DFT results

At the r²SCAN+rVV10 level, WTiSSe2Te (P3m1, No. 156) shows a volume of 22.0 Å³ per atom.
In the lab, unstrained ZnSnO3 (R3c) shows a band gap of 3.4 eV. According to DSH, LiNbO3-type ZnSnO3 (R3c) (+3.6% uniaxial strain along [1-100], other dimensions held) has a computed smallest direct gap of 3.658 eV.